{"compound": "amorphous form of InGaZnO4", "system": "O atom (bonded to 2 In and 2 Zn; 3.91 Å from the defect) at an O vacancy (charge 0; the missing O was bonded to 2 In and 1 Ga; nearest metals In at 1.9 Å, In at 1.9 Å, Ga at 3.0 Å, In at 3.1 Å and Ga at 3.5 Å)", "method": "r2SCAN meta-GGA", "remark": "not checked against measurements; a learned potential made the glass; with the core hole its sign may differ", "initial-state O 1s core-level shift (CLS) from the mean O binding energy in the defect-free film [eV]": 0.08, "initial-state O 1s core-level binding energy shift relative to the same atom in the defect-free structure [eV]": 0.01}